First-principles data

Formula; Symmetry; System; Method; Remark; E_f [eV]
Sb2SeTe2; No. 1; neutral Se vacancy (site 2 of 3), 30-atom supercell, elemental reference states; PBE+D3; doubtful: it includes the strain energy of another functional's geometry; 1.42
ordered GaTe0.25Se0.25S0.5; -; neutral Ga-on-Te antisite defect in a sheet, 32-atom supercell, elemental reference states; DFT (r2SCAN); doubtful; 2.61
ordered W0.75Mo0.25Ge0.25Si1.75; No. 6; neutral Si vacancy (site 2 of 7), 24-atom supercell, elemental reference states; DFT (r2SCAN); -; 2.71
ordered PbS0.5Te0.5; No. 166; neutral Te vacancy, 28-atom supercell, elemental reference states; DFT-PBE; -; 2.03